cubic SrBaRu2O6 [Fm-3m] | AM05 | density of states within about 0.2 eV of the Fermi level: 0.678 states/eV per atom | spin polarisation near the Fermi level: 9.94 %
monoclinic MgCdSn2O4 [Pm], at the lattice parameters of MgCdZn2O4 | GGA-PBEsol | density of states within about 0.2 eV of the Fermi level: 0.202 states/eV per atom
tetragonal SiIn [I-4m2], at 2 gigapascals | GGA-PBE | density of states within about 0.2 eV of the Fermi level: 0.457 states/eV per atom | mean Fermi velocity: 10.50 10⁵ m/s
CrBi2S2Te2, two-dimensional crystal, biaxial in-plane strain ε = +4.5% | GGA-PBE | density of states within about 0.2 eV of the Fermi level: 0.537 states/eV per atom | spin polarisation near the Fermi level: 99.12 % | largest spin moment on one atom: 3.623 μB | energy relative to the unstrained cell: 24.49 meV/atom | mean in-plane stress, positive in tension: 3.966 N/m
tetragonal ordered Ag2Sb0.5As0.5 [P4mm], under uniaxial strain of -3% in the [100] direction | r²SCAN | density of states within about 0.2 eV of the Fermi level: 0.401 states/eV per atom
monoclinic Hf2V2Si3Ge [Pm], under biaxial strain of +0.8% in the (001) plane | GGA-PBE | density of states within about 0.2 eV of the Fermi level: 0.592 states/eV per atom | energy relative to the unstrained cell: 1.508 meV/atom | mean in-plane stress, positive in tension: 1.834 GPa
CuZnSe2 [Pmc21] | GGA-PBEsol | density of states within about 0.2 eV of the Fermi level: 0.574 states/eV per atom
IrTe2 [P-3m1], +2.25% uniaxial strain along [11-20] | PBE+D3(BJ) | density of states within about 0.2 eV of the Fermi level: 0.565 states/eV per atom | mean Fermi velocity: 5.988 10⁵ m/s | energy relative to the unstrained cell: 2.981 meV/atom | uniaxial stress, positive in tension: 1.832 GPa
monoclinic SnWS2Se2 [P2/m] | GGA-PBEsol | density of states within about 0.2 eV of the Fermi level: 0.398 states/eV per atom
hexagonal WSnSe4 [P-6m2], under biaxial strain of +1.2% in the (0001) plane | GGA-PBE | density of states within about 0.2 eV of the Fermi level: 0.291 states/eV per atom
AlB2-type NbB2 [P6/mmm], +2.4% biaxial strain in the (0001) plane, other dimensions held | vdW-DF-cx | density of states within about 0.2 eV of the Fermi level: 0.338 states/eV per atom | mean Fermi velocity: 8.012 10⁵ m/s
hexagonal MoTiN2 [P-6m2] | r²SCAN | density of states within about 0.2 eV of the Fermi level: 0.557 states/eV per atom | mean Fermi velocity: 2.415 10⁵ m/s
rhombohedral ordered Si0.5Sn0.5 [R-3m] | r²SCAN | density of states within about 0.2 eV of the Fermi level: 0.196 states/eV per atom | mean Fermi velocity: 4.463 10⁵ m/s
monoclinic PtPdNi2Si4 [Pm], under biaxial strain of +1.6% in the (001) plane | rev-vdW-DF2 | density of states within about 0.2 eV of the Fermi level: 0.252 states/eV per atom
cubic IrSi2 [Fm-3m], under uniaxial strain of -2.4% in the [001] direction | rSCAN | density of states within about 0.2 eV of the Fermi level: 0.320 states/eV per atom | mean Fermi velocity: 8.570 10⁵ m/s
tetragonal Sr2RuHfO6 [P4/mmm] | TPSS | density of states within about 0.2 eV of the Fermi level: 0.225 states/eV per atom | largest spin moment on one atom: 1.410 μB
Hf4C3N [R-3m] | r²SCAN | density of states within about 0.2 eV of the Fermi level: 0.141 states/eV per atom
cubic SrPb3 [Pm-3m], under biaxial strain of -3% in the (001) plane | LAK (remark: doubtful) | density of states within about 0.2 eV of the Fermi level: 0.465 states/eV per atom | mean Fermi velocity: 5.136 10⁵ m/s | energy relative to the unstrained cell: 10.53 meV/atom
trigonal Sn2HgSeTe2 [P-3m1] | GGA-PBE | density of states within about 0.2 eV of the Fermi level: 0.373 states/eV per atom
PbGa [I-4m2] | r²SCAN | density of states within about 0.2 eV of the Fermi level: 0.552 states/eV per atom | mean Fermi velocity: 10.59 10⁵ m/s
cubic LaIn3 [Pm-3m] | SCAN | density of states within about 0.2 eV of the Fermi level: 0.486 states/eV per atom
rhombohedral PtCu4 [R-3m], under biaxial strain of +0.5% in the (0001) plane | GGA-PBEsol | density of states within about 0.2 eV of the Fermi level: 0.337 states/eV per atom | energy relative to the unstrained cell: 0.652 meV/atom | mean in-plane stress, positive in tension: 1.773 GPa
W3Mo4 [R3m], +1.5% uniaxial strain along [0001], other dimensions held | GGA-PBEsol | density of states within about 0.2 eV of the Fermi level: 0.538 states/eV per atom | energy relative to the unstrained cell: 4.510 meV/atom | uniaxial stress, positive in tension: 6.407 GPa
orthorhombic Ti2TaVSi4 [Pmmm], under uniaxial strain of -1.5% in the [010] direction | GGA-PBEsol | density of states within about 0.2 eV of the Fermi level: 0.560 states/eV per atom | energy relative to the unstrained cell: 1.664 meV/atom | uniaxial stress, positive in tension: -2.519 GPa
Cd5Al3 [Amm2], -1.5% biaxial strain in the (001) plane | LDA (remark: doubtful: the cells may differ in a second way, such as a distortion that only some of them made, so their differences needn't come from the stated change) | density of states within about 0.2 eV of the Fermi level: 0.353 states/eV per atom
tetragonal Ba2SnPbO6 [P4/mmm] | GGA-PBEsol (remark: doubtful) | density of states within about 0.2 eV of the Fermi level: 0.048 states/eV per atom
trigonal AlGaNAs [P3m1] | GGA-PBE | density of states within about 0.2 eV of the Fermi level: 0.131 states/eV per atom
AuNiBi2 [P-3m1] | WC | density of states within about 0.2 eV of the Fermi level: 0.483 states/eV per atom | mean Fermi velocity: 6.033 10⁵ m/s
tetragonal AgGaO2 [P4/mmm] | r2SCAN+rVV10 | density of states within about 0.2 eV of the Fermi level: 0.404 states/eV per atom | mean Fermi velocity: 1.513 10⁵ m/s
orthorhombic ordered Ge0.5Si2.5C [Pmm2], +1% biaxial (001) strain at constant perpendicular cell length | PBE+D3 | density of states within about 0.2 eV of the Fermi level: 0.064 states/eV per atom
HfZr2TaSi4 [Pmmm], at 3 GPa | GGA-PBE | density of states within about 0.2 eV of the Fermi level: 0.486 states/eV per atom
anti-CdI2-type Ta2C, at 5 gigapascals | GGA-PBE | density of states within about 0.2 eV of the Fermi level: 0.234 states/eV per atom | Drude plasma energy (mean over directions): 3.611 eV | Drude plasma energy (in the basal plane): 3.470 eV | Drude plasma energy (along c): 3.877 eV | resistivity times mean free path, ρλ (mean over directions): 22.67 10⁻¹⁶ Ω m² | resistivity times mean free path, ρλ (in the basal plane): 24.49 10⁻¹⁶ Ω m²